[r2SCAN+rVV10] wurtzite Al0.75Sc0.25N with Y on 8.33% of the cation sites, (0001) film at -3% biaxial strain, one quasi-random Al32Sc12Y4N48 cell, single domain (remark: not checked against measurements): elastic constant C11 = 315 GPa, elastic constant C12 = 174 GPa, elastic constant C13 = 133 GPa, elastic constant C33 = 282 GPa, elastic constant C44 = 72 GPa
[DFT-r2SCAN] polar orthorhombic (Pca21) Hf0.5Zr0.5O2 with Be on 3.12% of the cation sites and compensating vacancies on 1.56% of the O sites, stress-free, one quasi-random Zr16Hf15BeO63 cell, single domain, axis 1 the long one and 3 along the polarization as counted from fluorite (remark: not checked against measurements): elastic constant C11 = 346 GPa, elastic constant C22 = 384 GPa, elastic constant C33 = 377 GPa, elastic constant C23 = 123 GPa, elastic constant C13 = 100 GPa, elastic constant C12 = 133 GPa
[DFT-HSE06] polar orthorhombic (Pca21) ZrO2 with Al on 6.25% of the cation sites, Gd on 6.25% of the cation sites and compensating vacancies on 3.12% of the O sites, stress-free, one quasi-random Zr28Al2Gd2O62 cell, single domain, axis 1 the long one and 3 along the polarization as counted from fluorite (remark: not checked against measurements; a more distorted form of the stress-free polar phase is lower): elastic constant C11 = 266 GPa, elastic constant C22 = 362 GPa, elastic constant C33 = 347 GPa, elastic constant C23 = 119 GPa, elastic constant C13 = 82 GPa, elastic constant C12 = 111 GPa
[DFT-HSE06] polar orthorhombic (Pca21) Hf0.5Zr0.5O2 with Y on 12.5% of the cation sites and W on 6.25% of the cation sites, stress-free, one quasi-random Hf13Zr13Y4W2O64 cell, single domain, axis 1 the long one and 3 along the polarization as counted from fluorite (remark: not checked against measurements): elastic constant C11 = 282 GPa, elastic constant C22 = 366 GPa, elastic constant C33 = 367 GPa, elastic constant C23 = 119 GPa, elastic constant C13 = 78 GPa, elastic constant C12 = 108 GPa
[DFT-r2SCAN] cation-codoped polar orthorhombic Hf0.5Zr0.5O2 containing Ga (12.5% of cation sites) and Nb (12.5% of cation sites), stress-free, one quasi-random Hf12Zr12Ga4Nb4O64 cell, single domain, axis 1 the long one and 3 along the polarization as counted from fluorite (remark: not checked against measurements; the polar phase is strongly distorted): elastic constant C11 = 171 GPa, elastic constant C22 = 340 GPa, elastic constant C33 = 341 GPa, elastic constant C23 = 111 GPa, elastic constant C13 = 30 GPa, elastic constant C12 = 75 GPa
[DFT-r2SCAN] polar orthorhombic (Pca21) ZrO2 with Dy on 18.8% of the cation sites and compensating vacancies on 4.69% of the O sites, stress-free, one quasi-random Zr26Dy6O61 cell, single domain, axis 1 the long one and 3 along the polarization as counted from fluorite (remark: not checked against measurements; the polar phase is strongly distorted; a more distorted form of the stress-free polar phase is lower): elastic constant C11 = 299 GPa, elastic constant C22 = 369 GPa, elastic constant C33 = 370 GPa, elastic constant C23 = 127 GPa, elastic constant C13 = 96 GPa, elastic constant C12 = 121 GPa
[DFT-r2SCAN] Gd-substituted wurtzite GaN (33.3% cation-site substitution), (0001) film at +3% biaxial strain, one quasi-random Ga32Gd16N48 cell, single domain (remark: not checked against measurements): elastic constant C11 = 200 GPa, elastic constant C12 = 98 GPa, elastic constant C13 = 98 GPa, elastic constant C33 = 203 GPa, elastic constant C44 = 70 GPa
[DFT-r2SCAN] wurtzite AlN co-doped with Mg (25% of cation sites) and W (8.33% of cation sites), stress-free, one quasi-random Al32Mg12W4N48 cell, single domain (remark: not checked against measurements): elastic constant C11 = 299 GPa, elastic constant C12 = 118 GPa, elastic constant C13 = 101 GPa, elastic constant C33 = 248 GPa, elastic constant C44 = 93 GPa
[DFT-r2SCAN] wurtzite AlN with Sc on 25% of the cation sites, stress-free, one quasi-random Al36Sc12N48 cell, single domain: elastic constant C11 = 332 GPa, elastic constant C12 = 146 GPa, elastic constant C13 = 127 GPa, elastic constant C33 = 251 GPa, elastic constant C44 = 107 GPa
[r2SCAN+rVV10] polar orthorhombic (Pca21) Hf0.5Zr0.5O2 with Mg on 3.12% of the cation sites and compensating vacancies on 1.56% of the O sites, (111) film at -1% biaxial strain, one quasi-random Zr16Hf15MgO63 cell, single domain, axis 1 the long one and 3 along the polarization as counted from fluorite (remark: not checked against measurements): elastic constant C11 = 399 GPa, elastic constant C22 = 399 GPa, elastic constant C33 = 392 GPa, elastic constant C23 = 134 GPa, elastic constant C13 = 125 GPa, elastic constant C12 = 159 GPa
[r2SCAN+rVV10] wurtzite GaN with La on 16.7% of the cation sites, (0001) film at -1% biaxial strain, one quasi-random Ga40La8N48 cell, single domain (remark: not checked against measurements): elastic constant C11 = 272 GPa, elastic constant C12 = 140 GPa, elastic constant C13 = 109 GPa, elastic constant C33 = 299 GPa, elastic constant C44 = 63 GPa
[DFT-r2SCAN] polar orthorhombic (Pca21) ZrO2 with Al on 12.5% of the cation sites, Ge on 6.25% of the cation sites and compensating vacancies on 3.12% of the O sites, stress-free, one quasi-random Zr26Al4Ge2O62 cell, single domain, axis 1 the long one and 3 along the polarization as counted from fluorite (remark: not checked against measurements; the polar phase is strongly distorted): elastic constant C11 = 212 GPa, elastic constant C22 = 329 GPa, elastic constant C33 = 285 GPa, elastic constant C23 = 110 GPa, elastic constant C13 = 41 GPa, elastic constant C12 = 91 GPa